DFT results

Within r²SCAN with half a core hole, an O atom (neighbours Ga at 1.81 Å (which has 4 O), Ga at 1.84 Å (4 O), Zn at 2.11 Å (4 O); 3.52 Å from the defect) at an O vacancy (charge +2; the missing O was bonded to 2 Ga and 1 Zn; nearest metals Zn at 2.5 Å, Ga at 2.9 Å, Ga at 2.9 Å, Zn at 2.9 Å and Ga at 3.1 Å) in amorphous Ga-Zn oxide (Ga:Zn = 1:1) (1 eV broadening, energy scale calibrated to ZnO's measured peak) (remark: such values missed their lab check; a learned potential made the glass; includes a lasting rearrangement of the glass) is found to have a X-ray absorption onset E_onset at the O K edge (0.25 Mb criterion) of 532.41 eV, an intensity-weighted mean energy of the O K-edge absorption (528–548 eV) of 538.97 eV, an oxygen K-edge absorption peak energy (1st of 2 peaks) of 536.3 eV and a photon energy of O K-edge absorption peak 2 of 2 of 537.8 eV.

An O atom (neighbours In at 2.04 Å (which has 4 O), In at 2.13 Å (5 O), In at 2.16 Å (6 O)) in amorphous InGaZnO4 of low density (5.53 g/cm³) (defect-free, quenched sample 7, 1 eV broadening, energy scale calibrated to ZnO's measured peak) was studied in r²SCAN with a full core hole (remark: such values missed their lab check; a learned potential made the glass), where its X-ray absorption onset E_onset at the O K edge (0.25 Mb criterion) equals 530.65 eV, its intensity-weighted mean energy of the O K-edge absorption (528–548 eV) equals 538.36 eV, its oxygen K-edge absorption peak energy (1st of 6 peaks) equals 532.1 eV, its photon energy of O K-edge absorption peak 2 of 6 equals 534.2 eV, its O K-edge XANES peak position (peak 3 of 6) equals 536.2 eV and its O K-edge XANES peak energy (peak 4 of 6) equals 539.2 eV.

Within LAK with a full core hole on r²SCAN geometries, an O atom (neighbours Ga at 1.82 Å (which has 4 O), In at 2.09 Å (6 O), In at 2.14 Å (6 O)) in a-InGaZnO (In:Ga:Zn = 3:2:1) (defect-free, quenched sample 4, 1 eV broadening, energy scale calibrated to ZnO's measured peak) (remark: such values missed their lab check; a learned potential made the glass) is found to have a X-ray absorption onset E_onset at the O K edge (0.25 Mb criterion) of 531.74 eV, an intensity-weighted mean energy of the O K-edge absorption (528–548 eV) of 538.37 eV, an oxygen K-edge absorption peak energy (1st of 2 peaks) of 533.3 eV and a photon energy of O K-edge absorption peak 2 of 2 of 538.9 eV.

An O atom (neighbours Ga at 1.78 Å (which has 4 O), Zn at 1.95 Å (5 O), Zn at 1.97 Å (4 O); 3.54 Å from the defect) at an O vacancy (charge 0; the missing O was bonded to 3 Ga and 1 Zn; nearest metals Ga at 1.6 Å, Ga at 1.8 Å, Ga at 2.1 Å, Zn at 2.7 Å and Ga at 3.5 Å) in Ga-Zn-O in the amorphous phase (Ga:Zn at. ratio 5:1) (1 eV broadening, energy scale calibrated to ZnO's measured peak) was studied in r²SCAN with a full core hole (remark: such values missed their lab check; a learned potential made the glass), where its X-ray absorption onset E_onset at the O K edge (0.25 Mb criterion) equals 532.02 eV, its intensity-weighted mean energy of the O K-edge absorption (528–548 eV) equals 538.84 eV, its oxygen K-edge absorption peak energy (1st of 3 peaks) equals 534.7 eV, its photon energy of O K-edge absorption peak 2 of 3 equals 540.3 eV and its O K-edge XANES peak position (peak 3 of 3) equals 544.0 eV.